- Cu/Cl/Cu sandwich with fcc (001) leads and an Cl coverage of 7 atoms/nm², listed from the bottom up, close-packed rows parallel: DFT-r2SCAN (remark: an idealized interface) net charge per unit area of the Cl from Bader analysis -4.3 e/nm²
- vanadium tetraphosphide (space group C2/c): optB88-vdW//rev-vdW-DF2 (remark: not checked against measurements) formation energy (from solid V and black phosphorus) -0.37 eV/atom
- gaseous LaCl3(NCMe), name: (acetonitrile)trichlorolanthanum: ωB97X-D3(BJ) zero-point vibrational energy (ZPVE) 1.353 eV
- polar orthorhombic (Pca21) Hf0.5Zr0.5O2 with Al on 3.12% of the cation sites and Ta on 3.12% of the cation sites, stress-free, one quasi-random Hf15Zr15AlTaO64 cell: r²SCAN+rVV10 (remark: not checked against measurements) direction-averaged optical permittivity 4.88
- cassiterite (tin dioxide), O_i center, charge 0, atom: O with 3 Sn at 2.05 to 2.10 Å and 1 O at 2.56 Å, 2.6 Å from the defect: HSE06 ΔSCF on r²SCAN geometries (remark: such values missed their lab check) EB(O 1s) − EB(O 1s, perfect crystal) -0.18 eV
- O adlayer on the Al-terminated Al3Ta(110) surface, 1.4 nm² cell: r²SCAN+rVV10//rev-vdW-DF2 (remark: not checked against measurements; the surface itself rearranges; may be far too high, as forms that rebuild the surface were set aside) mean energy of formation per adsorbate from O2(g) at 21.5 per nm² -4.36 eV
- ethylenediamine-assisted hydrolysis of the Si–O bond in SiF3-OSiH3 (SiO2 cluster model) in aqueous solution, 3 further explicit waters, etchant at 1 mol/L, associative path: r²SCAN-D4/SMD//B3LYP-D4 (remark: this method missed its lab check; no saddle was found, so a constrained structure stands in for it; in ωB97M-V/SMD it lies below a neighboring minimum, so is no barrier from that side) G_rel of the Si–O bond-forming, H-transfer transition state TS1 (25 °C, zero at separated reactants) 26.0 kJ/mol
- HfSiO4 (space group I41/amd), interstitial B: DD-RSH-CAM nearest-neighbor B-O distance (charge state +3) 1.46 angstrom, nearest-neighbor B-O distance (charge state +1) 1.39 angstrom, nearest-neighbor B-O distance (charge state -1) 1.33 angstrom, nearest-neighbor B-O distance (charge state -2) 1.42 angstrom, nearest-neighbor B-O distance (charge state -3) 1.45 angstrom
- bare W(110), reaction [C4H7O]* + Mo(NtBu)2(NMe2)2 → NMe2* + [C4H7O]Mo(NtBu)2(NMe2)* (Mo(NtBu)2(NMe2)2 = bis(tert-butylimido)bis(dimethylamido)molybdenum) at a full inhibitor layer of butanal (bound by butanal → C4H7O* + ½ H2; 4.0 per nm²), less one molecule per cell,, 1.48 nm² cell: r²SCAN+rVV10 (remark: not checked against measurements; an unconfirmed saddle; its electronic state is in doubt) transition-state energy relative to the separated reactants 0.91 eV, activation energy from the adsorbed state 2.00 eV
- gas-phase reaction NbF4(NiPr2) → NbF4 + NiPr2: a collision-limit estimate on ωB97M(2)//PBE0-D3(BJ) (remark: not checked against measurements) common logarithm of an upper bound on the high-pressure-limit rate constant in s⁻¹ at 200 °C -14.3, common logarithm of an upper bound on the high-pressure-limit rate constant in s⁻¹ at 300 °C -8.3, common logarithm of an upper bound on the high-pressure-limit rate constant in s⁻¹ at 400 °C -4.1
- Os2Al3 (space group I4/mmm), interstitial Os: RPBE + defect scattering theory (remark: not checked against measurements; spin-orbit coupling would change it; another form has nearly the same energy) Δρ0,avg/c in the dilute limit 98.7 μΩ cm per at.%
- gas-phase dissociation SiF3(NHtBu) → SiF2(NHtBu) + F: PBE0-D3(BJ)//ωB97X-D3(BJ) (remark: not checked against measurements) bond dissociation energy at 0 K 6.75 eV